First-principles data

PBEsol run on LaRh6Si3Sb (space group P-6m2), Ge substituting for Si, 1 in 9 finished: substitutional energy = 0.48 eV
r2SCAN run on MgO3Si (space group Imm2, No. 44) finished: lattice parameter a = 2.795 Å, b lattice parameter = 10.55 Å, c-axis lattice parameter = 5.821 Å
PBEsol+DMFT run on AlAuNb (space group I4mm, No. 107) finished: largest local d moment surviving at long times in the paramagnet = 0.146 Bohr magnetons, maximum instantaneous local moment of a d shell = 1.745 Bohr magnetons, quasiparticle mass renormalization = 1.100
mBEEF run on YHfP2 (space group R-3m), (11-20) surface, 7.6 Å film finished: DOS near E_F (about ±0.2 eV) = 0.396 states/eV per atom